Simulation summary

reaction Rh(cod)(Cp)* + O* → Rh(cod)* + cyclo[CH(O)CHCHCHCH]* on Rh(211), cod: 1,5-cyclooctadiene; harmonic transition-state theory on r2SCAN+rVV10//rev-vdW-DF2 (remark: the same calculation in rev-vdW-DF2 missed its lab check on barriers; an adsorbate's ring lies on the surface, and has nearly left its metal; only an estimate, as no saddle converged; the slab's lower magnetic state isn't used); log10 of the forward rate coefficient in s⁻¹ per surface site at 200 °C, for unit coverages of the reactants -0.7; log10 of the forward rate coefficient in s⁻¹ per surface site at 300 °C, for unit coverages of the reactants 1.6; log10 of the forward rate coefficient in s⁻¹ per surface site at 400 °C, for unit coverages of the reactants 3.2
SiF2I2* dissociation to SiFI2* and F* on Mo/Si-terminated t-MoSi2(110); harmonic transition-state theory on RPBE//rev-vdW-DF2 (remark: the barrier may be too low, as DFT didn't follow the whole path); log10 k$_{fwd}$ (s⁻¹) at 200 °C 5.0; log10 k$_{fwd}$ (s⁻¹) at 300 °C 6.4; log10 k$_{fwd}$ (s⁻¹) at 400 °C 7.3; log10 of the reverse rate coefficient in s⁻¹ per surface site at 300 °C, for unit coverages of the reacting species 2.6; common logarithm of the reaction probability per molecule striking the surface from the gas at 300 °C -4.5
SiHCl$_3$* → SiCl$_3$* + H* on Si-terminated TaSi$_2$(10$\bar{1}$2) with 11.8 Si/nm² preadsorbed, lateral cell area: 1.53 nm²; harmonic transition-state theory on optB88-vdW//rev-vdW-DF2 (remark: the same calculation in rev-vdW-DF2 missed its lab check on clean surfaces' barriers; may be too fast, as any rise to the separated fragments isn't counted); log10 k$_{fwd}$ (s⁻¹) at 200 °C 4.0; log10 k$_{fwd}$ (s⁻¹) at 300 °C 5.3; log10 k$_{fwd}$ (s⁻¹) at 400 °C 6.3; common logarithm of the reaction probability per molecule striking the surface from the gas at 300 °C -5.6
SiH$_2$Cl$_2$* dissociation into SiH$_2$Cl* and Cl* on Si-terminated Mo$_3$Si(110) with 17.7 preadsorbed Mo atoms per nm², lateral cell area: 1.35 nm²; harmonic transition-state theory on optB88-vdW//rev-vdW-DF2 (remark: the same calculation in rev-vdW-DF2 missed its lab check on clean surfaces' barriers; an adsorbed state may be short-lived; it may split as it lands; may be too fast, as any rise to the separated fragments isn't counted; a reactant or product has no intact minimum; further bonds break past the saddle); log10 k$_{fwd}$ (s⁻¹) at 200 °C 12.3; log10 k$_{fwd}$ (s⁻¹) at 300 °C 12.4; log10 k$_{fwd}$ (s⁻¹) at 400 °C 12.4
reaction HfCp2(NH)Cl* → HfCp2NCl* + H* on Hf/N-terminated HfN(100); harmonic transition-state theory on r2SCAN+rVV10//rev-vdW-DF2 (remark: the same calculation in rev-vdW-DF2 missed its lab check on barriers; the barrier may be too low, as DFT didn't follow the whole path; the barrier may be far too high, as the path may not begin at the reactant's lowest pose); log10 k$_{fwd}$ (s⁻¹) at 200 °C -4.3; log10 k$_{fwd}$ (s⁻¹) at 300 °C -1.3; log10 k$_{fwd}$ (s⁻¹) at 400 °C 0.9; log10 of the reverse rate coefficient in s⁻¹ per surface site at 300 °C, for unit coverages of the reacting species -1.6
the reaction N2H4* → 2 NH2* on Ir(111) precovered with 7.8 Cl per nm², 1.03 nm² cell; harmonic transition-state theory on r2SCAN+rVV10//rev-vdW-DF2 (remark: the same calculation in rev-vdW-DF2 missed its lab check on clean surfaces' barriers; the layer rearranges into a higher form than its reference, and a lower one may exist; the search may have missed a lower arrangement of the layer; the saddle is mainly another motion than the bond's breaking); log10 k$_{fwd}$ (s⁻¹) at 200 °C 2.1; log10 k$_{fwd}$ (s⁻¹) at 300 °C 4.3; log10 k$_{fwd}$ (s⁻¹) at 400 °C 5.9; log10 of the reverse rate coefficient in s⁻¹ per surface site at 300 °C, for unit coverages of the reacting species 7.4
reaction AlCpI* → Al(Cp)* + I* on Al/Cu-terminated η2-CuAl(001) (axes b < c < a); harmonic transition-state theory on RPBE//rev-vdW-DF2 (remark: an adsorbate has partly split); log10 k$_{fwd}$ (s⁻¹) at 200 °C 4.7; log10 k$_{fwd}$ (s⁻¹) at 300 °C 5.8; log10 k$_{fwd}$ (s⁻¹) at 400 °C 6.6
reaction Ru(cymene)(chd)* → Ru(cymene)* + chd* on Ru(10-15), chd: 1,3-cyclohexadiene, cymene: p-cymene; harmonic transition-state theory on RPBE//rev-vdW-DF2 (remark: an adsorbate's ring lies on the surface, and has nearly left its metal); log10 k$_{fwd}$ (s⁻¹) at 200 °C 10.9; log10 k$_{fwd}$ (s⁻¹) at 300 °C 11.4; log10 k$_{fwd}$ (s⁻¹) at 400 °C 11.7; log10 of the reverse rate coefficient in s⁻¹ per surface site at 300 °C, for unit coverages of the reacting species 2.7
bond scission in SiIOCH$_3$* yielding SiOCH$_3$* + I* on Si-terminated HfSi(210) (axes chosen so that b < c < a); harmonic transition-state theory on RPBE//rev-vdW-DF2; log10 k$_{fwd}$ (s⁻¹) at 200 °C 11.9; log10 k$_{fwd}$ (s⁻¹) at 300 °C 12.0; log10 k$_{fwd}$ (s⁻¹) at 400 °C 12.1; log10 of the reverse rate coefficient in s⁻¹ per surface site at 300 °C, for unit coverages of the reacting species 10.8
Al(C$_2$H$_5$)F$_2$(ads) → AlF$_2$(ads) + C$_2$H$_5$(ads) on Ni$_2$Al$_3$(10$\bar{1}$1) with Al termination; harmonic transition-state theory on optB88-vdW//rev-vdW-DF2 (remark: the same calculation in rev-vdW-DF2 missed its lab check on barriers); log10 k$_{fwd}$ (s⁻¹) at 200 °C 6.5; log10 k$_{fwd}$ (s⁻¹) at 300 °C 7.5; log10 k$_{fwd}$ (s⁻¹) at 400 °C 8.2; log10 of the reverse rate coefficient in s⁻¹ per surface site at 300 °C, for unit coverages of the reacting species 9.5; common logarithm of the reaction probability per molecule striking the surface from the gas at 300 °C 0.0
reaction Pt(CH$_3$)$_2$(CO)$_2$* → Pt(CH$_2$)(CH$_3$)(CO)$_2$* + H* on Si-terminated PtSi(011) (axes b < a < c) precovered with 15.8 Si per nm², lateral cell area: 1.58 nm²; harmonic transition-state theory on r2SCAN+rVV10//rev-vdW-DF2 (remark: the same calculation in rev-vdW-DF2 missed its lab check on clean surfaces' barriers; the surface itself rearranges; the search may have missed a lower arrangement of the layer; a lower path, on which other bonds change too, may exist; may be too fast, as any rise to the separated fragments isn't counted); log10 k$_{fwd}$ (s⁻¹) at 200 °C -1.0; log10 k$_{fwd}$ (s⁻¹) at 300 °C 1.3; log10 k$_{fwd}$ (s⁻¹) at 400 °C 3.0; common logarithm of the reaction probability per molecule striking the surface from the gas at 300 °C -6.4
the reaction BBr2* → BBr* + Br* on Mo(111); harmonic transition-state theory on r2SCAN+rVV10//rev-vdW-DF2 (remark: the same calculation in rev-vdW-DF2 missed its lab check on barriers; no saddle was found on the path; a reactant or product has no intact minimum; further bonds break past the saddle); log10 k$_{fwd}$ (s⁻¹) at 200 °C 13.0; log10 k$_{fwd}$ (s⁻¹) at 300 °C 13.1; log10 k$_{fwd}$ (s⁻¹) at 400 °C 13.1
the reaction CH2N(CH)CH2* → CH2NCH2* + CH* on Pt(111); harmonic transition-state theory on rev-vdW-DF2 (remark: this method missed its lab check on barriers); log10 k$_{fwd}$ (s⁻¹) at 200 °C 6.0; log10 k$_{fwd}$ (s⁻¹) at 300 °C 7.4; log10 k$_{fwd}$ (s⁻¹) at 400 °C 8.3; log10 of the reverse rate coefficient in s⁻¹ per surface site at 300 °C, for unit coverages of the reacting species -0.1
SiH$_3$CH$_3$* → SiH$_2$CH$_3$* + H* on a NiSi(111) slab (Ni/Si-terminated) with a preadsorbed EtCp coverage of 1.9 nm⁻², lateral cell area: 1.54 nm²; harmonic transition-state theory on r2SCAN+rVV10//rev-vdW-DF2 (remark: the same calculation in rev-vdW-DF2 missed its lab check on clean surfaces' barriers; no saddle was found on the path); log10 k$_{fwd}$ (s⁻¹) at 200 °C 12.9; log10 k$_{fwd}$ (s⁻¹) at 300 °C 13.0; log10 k$_{fwd}$ (s⁻¹) at 400 °C 13.1; log10 of the reverse rate coefficient in s⁻¹ per surface site at 300 °C, for unit coverages of the reacting species 1.8
CH$_3$C(CH)OH(a) → CH$_3$C(CH)O(a) + H(a) on RuAl(110)-Al/Ru; harmonic transition-state theory on rev-vdW-DF2 (remark: this method missed its lab check on barriers); log10 k$_{fwd}$ (s⁻¹) at 200 °C 8.5; log10 k$_{fwd}$ (s⁻¹) at 300 °C 9.3; log10 k$_{fwd}$ (s⁻¹) at 400 °C 9.8; log10 of the reverse rate coefficient in s⁻¹ per surface site at 300 °C, for unit coverages of the reacting species 0.5
reaction Cu(P(CH3)3)(acac)* → Cu(P(CH3)3)* + acac* on Al-terminated θ-CuAl2(001) precovered with 16.4 H per nm², 1.83 nm² cell, acac: acetylacetonate; harmonic transition-state theory on optB88-vdW//rev-vdW-DF2 (remark: the same calculation in rev-vdW-DF2 missed its lab check on clean surfaces' barriers; the surface itself rearranges; a bond is so stretched that an adsorbate may be little more than its pieces; the layer rearranges into a higher form than its reference, and a lower one may exist; an adsorbed state may be short-lived; it may split as it lands; may include a further rebuilding of the surface; may be too fast, as any rise to the separated fragments isn't counted; further bonds break past the saddle); log10 k$_{fwd}$ (s⁻¹) at 200 °C 12.5; log10 k$_{fwd}$ (s⁻¹) at 300 °C 12.7; log10 k$_{fwd}$ (s⁻¹) at 400 °C 12.8